Calculated properties

Task: estimate the r2SCAN on r2SCAN+rVV10 geometries result for intact adsorbed NH on hydroxylated α-Al2O3(0001), with 15.3 bridging OH per nm² (coverage 0.73 per nm²) (remark: at best metastable, as a reacted form is lower).
Answer: shift of the vacuum level by the adsorbate (relative to the adsorbate-free surface) 0.52 eV

Q: What does transition-state theory on optB88-vdW//r2SCAN+rVV10 give for the reaction C4H9S* → C4H8 + SH* at a full inhibitor layer of butanethiol (bound by BuSH + OH* → C4H9S* + H2O; 4.1 per nm²) on OH-terminated a-MoO3 (4.1 OH/nm²) as a model for molybdenum native oxide (1.46 nm² cell) (remark: r2SCAN+rVV10 missed its lab check on layers' densities and losses; may be too low, as electrons probably enter the slab's coarsely sampled conduction band; one patch of a glass that a learned potential made)?
A: The Arrhenius activation energy of desorption of the gaseous product (250 °C) is 0.74 eV and the log10 of the rate constant of desorption of the gaseous product in s⁻¹ (250 °C) is 9.1.